First-principles data

1. KMgVO4 in P63: r2SCAN meta-GGA net magnetization 0.00 μ_B/atom
2. Pd3Sn7Sb2 in P-3m1: r2SCAN meta-GGA compression modulus 74 GPa
3. CsLiSiF6 in P3m1: r2SCAN0 mean atomic volume 18.3 Å³/atom
4. Ca2MgSn in Fm-3m: r2SCAN meta-GGA enthalpy of formation -0.47 eV per atom
5. monoclinic lithium manganese dioxide: r2SCAN+U density 4.22 g/cm^3, ΔE vs. competing phases 15 meV/atom; vs experimental value: LiMnO2 (orthorhombic, Pmmn): density = 4.2 g/cm³
6. KCoCrF6 in F-43m: r2SCAN+U density 3.55 g/cm^3
7. BaMgSiS4 in P-42m: r2SCAN+rVV10 density 2.95 g/cm^3, ΔE vs. competing phases 38 meV/atom, atomisation energy per atom 4.61 eV per atom
8. Ta2Si (ditantalum silicide) in Pnma: DFT (PBE) density 13.11 g/cm^3, ΔE vs. competing phases 26 meV/atom, atomisation energy per atom 7.48 eV per atom, N(EF) 0.35 per eV per atom; vs experimental value: Ta2Si (C16, I4/mcm): density = 13.5 g/cm³
9. Sm4O4Se3 in Amm2: DFT (PBE) density 6.98 g/cm^3, ΔE vs. competing phases -13 meV/atom; vs experimental value: Sm4O4Se3 (phase not stated): density = 7.22 g/cm³ (X-ray density)
10. LuSc3N4 in Pm-3m: r2SCAN meta-GGA enthalpy of formation -2.13 eV per atom
11. CuCoFeO4 in Imma: r2SCAN+U net magnetization 0.56 μ_B/atom
12. BaCd2As2 in I4/mmm: r2SCAN+rVV10 density 6.52 g/cm^3, ΔE vs. competing phases 54 meV/atom, atomisation energy per atom 2.95 eV per atom
13. Li3Fe5O12 in R3: r2SCAN meta-GGA (remark: the magnetic order is undecided) highest magnetic moment on any atom 3.66 μB, saturation magnetic polarisation Js 0.00 T, energy of the lowest non-ferromagnetic order relative to the ferromagnetic state -43.3 meV per magnetic atom
14. TlDyTe4 in P4/nbm: HSE06 hybrid DFT (remark: 4f levels left out) computed bandgap 0.51 eV
15. FeO(OH) (iron(III) oxide-hydroxide) in P31m: r2SCAN+U highest magnetic moment on any atom 3.94 μB, saturation magnetic polarisation Js 0.58 T, energy of the lowest non-ferromagnetic order relative to the ferromagnetic state -200 meV per magnetic atom; vs experimental value: FeO(OH) (goethite, Pnma): ordered moment = 3.8 μB (for Fe); FeO(OH) (α, goethite, Pnma): saturation magnetisation = 0.0025 T (298 K, approximate, weak ferromagnetism of antiferromagnet)
16. C14 ScRu2: DFT (PBE) modulus of rigidity (G) 49 GPa, Young's modulus 135 GPa
17. Cs3InH6 in C2/m: r2SCAN meta-GGA computed bandgap 2.17 eV
18. La2ThFeSb6 in C2: r2SCAN meta-GGA density 7.42 g/cm^3, ΔE vs. competing phases 42 meV/atom, atomisation energy per atom 4.23 eV per atom, N(EF) 0.29 per eV per atom
19. Ni2PdCl6 in P2/c: DFT (PBE) highest magnetic moment on any atom 1.47 μB, saturation magnetic polarisation Js 0.00 T
20. Na2MnScO3F in R3m: r2SCAN+U, by a search for non-collinear orders total magnetization from a noncollinear calculation 0.00 μB per formula unit
21. Hg3Ga2Br8 in P-1: r2SCAN+rVV10 density 5.77 g/cm^3, ΔE vs. competing phases 0 meV/atom, atomisation energy per atom 2.29 eV per atom
22. ZrCu2As2 in P-3m1: r2SCAN meta-GGA density 7.14 g/cm^3, atomisation energy per atom 4.42 eV per atom, N(EF) 0.124 per eV per atom
23. InP3 (indium triphosphide) in R-3m: r2SCAN+rVV10 modulus of rigidity (G) 28 GPa, Young's modulus 74 GPa
24. MgZnTeSe in R3m: r2SCAN+rVV10 computed bandgap 2.17 eV